Simulation summary

RPBE//r²SCAN+rVV10 predicts that the reaction NH3(g) → N(surface) + 3/2 H2(g) on Al(111) + 3.6 N/nm² (adsorbed on the bare surface) (A = 0.83 nm² per surface cell) (remark: r2SCAN+rVV10 missed its lab check; a rebuilt layer, which a real surface needn't reach) has a mean reaction energy (from zero up to this coverage) of -0.23 eV. RPBE//r²SCAN+rVV10 predicts that the reaction SiH2Cl2(g) → SiHCl2* + H* (dissociative adsorption; SiHCl2 goes to the C atom and H to the Si atom) at two bonded surface atoms (bare Si and bare C) on 4H-SiC(112̄0) with all other sites capped by H (lateral cell area of 1.07 nm²) (remark: not checked against measurements) has an adsorption energy before reaction (negative if bound) of 0.22 eV and a reaction energy (from the separated reactants to the product) of -1.33 eV. HSE06 ΔSCF on r²SCAN+rVV10 geometries gives a B atom (bonded to 3 Cl, and to O of the surface) of intact adsorbed BCl3 on hydroxylated (1̄11) face of monoclinic-phase HfO₂ bearing 2.3 terminal and 2.3 bridging OH groups per square nanometer (surface coverage 0.76 nm⁻²) (remark: not checked against measurements; a bond of the surface opens) a core-level B 1s binding-energy shift (relative to B bonded to 3 Cl in gaseous BCl3) of -2.14 eV. a mean-field microkinetic model on r²SCAN+rVV10//rev-vdW-DF2 (worse than guessing on published processes) gives thermal ALD growth of Rh on the (111) face of rhodium by successive exposures to (η5-cyclopentadienyl)bis(η2-ethene)rhodium, O₃ and H₂ (doses: 10 Pa for 2 s then 100 Pa for 10 s then 100 Pa for 10 s, with 5 s purges) (remark: this model missed its lab check; the model has no sink for the precursor's carbon, so any that stays limits growth; the slab's lower magnetic state isn't used) a lowest temperature of the ALD window (scanned from 50 to 400 °C) of 100 °C. r2SCAN meta-GGA predicts that Cl incorporated on the As sublattice in zinc-blende gallium(III) arsenide (space group #216) (charge state 0) (remark: such values missed their lab check, which had only other elements; one k-point can split like atoms by about 0.3 eV) has an initial-state Ga 2p binding-energy shift from the perfect crystal (mean over 2 atoms 2.4 Å from the defect's centre) of 0.44 eV, an initial-state Ga 2p binding-energy shift from the perfect crystal (mean over 2 atoms 3.0 Å from the defect's centre) of 0.20 eV, an initial-state Ga 2p binding-energy shift from the perfect crystal (mean over 2 atoms 3.9 Å from the defect's centre) of 0.07 eV and an initial-state Ga 2p binding-energy shift from the perfect crystal (one atom 4.4 Å from the defect's centre) of 0.03 eV. CCSD(T)//ωB97X-D3(BJ) gives gas-phase negative ion formation via e⁻ + BHBr₂ → BHBr⁻ + Br (remark: not checked against measurements) a thermochemical threshold energy at 0 K of 3.40 eV. transition-state theory on rev-vdW-DF2//r²SCAN+rVV10 gives the reaction Ru(PhEt)(Et-chd) → Ru(PhEt)* + Et-chd* (Ru(PhEt)(Et-chd) = (1-ethyl-1,4-cyclohexadiene)(ethylbenzene)ruthenium) at a full inhibitor layer of 3-hexyne (bound by hexyne → C6H9* + ½ H2; 2.8 per nm²) on pristine TiN(100) (in-plane cell area 1.78 nm², pressure of the gas 10 Pa) (remark: not checked against measurements; from a constrained structure, not a true saddle; the final products' energy is unknown; with estimated vibrations) a log10 of the net rate per site in s⁻¹, ignoring competing reactions (150 °C) of -43.5, a log10 of the net rate per site in s⁻¹, ignoring competing reactions (250 °C) of -35.5 and a log10 of the net rate per site in s⁻¹, ignoring competing reactions (350 °C) of -30.0. DFT (PBEsol) gives Y on Co's site in B20 CoSi (space group P213) (remark: not checked against measurements) a lowest principal value of the elastic dipole (positive if it expands the crystal) of 28.3 eV, a middle principal value of the elastic dipole (positive if it expands the crystal) of 28.3 eV and a highest principal value of the elastic dipole (positive if it expands the crystal) of 32.2 eV. binary-encounter-Bethe (BEB) theory on Hartree-Fock orbitals with an ωB97M-V threshold predicts that gaseous RuH2(CO)3 (name: tricarbonyldihydridoruthenium) (remark: not checked against measurements; Hartree-Fock's electronic state may differ from DFT's) has an electron-impact ionization rate coefficient (Maxwellian electrons, kT = 2 eV) of 3e-16 m³/s, an electron-impact ionization rate coefficient (Maxwellian electrons, kT = 3 eV) of 2.3e-15 m³/s, an electron-impact ionization rate coefficient (Maxwellian electrons, kT = 5 eV) of 1.5e-14 m³/s and an electron-impact ionization rate coefficient (Maxwellian electrons, kT = 10 eV) of 8.2e-14 m³/s. LAK + Landauer transport gives Al-site Ag in the Σ5 (310)/[001] symmetric tilt GB of NiAl with the CsCl structure (3.86 at/nm² of solute) (remark: the same calculation in r2SCAN missed its lab check on pure metals' clean boundaries; the solute changed the boundary's structure; may not be converged) a specific resistance added to the clean boundary's of 0.12 fΩ m², a specific resistance of 0.715 fΩ m², a mean electron reflection probability of 41.6 % and a Landauer conductance per area of 0.5823 ×10¹⁵ S/m². r²SCAN+rVV10 gives a free-standing (100) film of 7 cation layers cut from body-centred tetragonal (P42/mnm) AlN (orientation given in the axes of a 5.3 × 5.3 × 3.1 Å cell, both faces clean) (remark: not checked against measurements) a mean cation Bader charge in cation layer 1 (counted from the surface, mean of both faces) of 2.39 e, a mean cation Bader charge in cation layer 2 (counted from the surface, mean of both faces) of 2.42 e, a mean cation Bader charge in cation layer 3 (counted from the surface, mean of both faces) of 2.42 e and a mean cation Bader charge in cation layer 4 (counted from the surface, mean of both faces) of 2.42 e. r²SCAN+rVV10 + transition-state theory with a kT/h prefactor gives an O vacancy near the interface of an amorphous HfO₂ layer on a WSe₂ monolayer (3.2 Å into the amorphous HfO2 from interface 1, total charge +1, reaction: H in the O vacancy → the vacancy + H on a nearby anion) (remark: one path at one site in one model; an end point may not be fully relaxed; not checked against measurements) a log10 of the zero-point-corrected forward rate per second (at 125 °C) of -13.0 and a log10 of the zero-point-corrected forward rate per second (at 400 °C) of -2.2.